DFT results

Hf₂IrAl₃ (R-3m), Hf_Ir[0], calculated in a cell of 24 atoms | DFT-LDA | mean density of states in a window of roughly ±0.4 eV centred on EF 0.739 states/eV per atom
MnFeAu₈Zn₆ (I4/mmm) | DFT (PBEsol) | net magnetic moment μ 0.41 Bohr magnetons per atom
Li4BaBi2 (R-3m), (10-10) surface, 5.6 Å film | hybrid DFT (HSE06) (remark: doubtful: the cells may differ in a second way, such as a distortion that only some of them made, so their differences needn't come from the stated change) | electron affinity 2.37 eV
TlMnAlF6 (P312) | DFT (r2SCAN) | calculated largest gap near EF 3.711 eV | calculated HOMO-LUMO gap 3.711 eV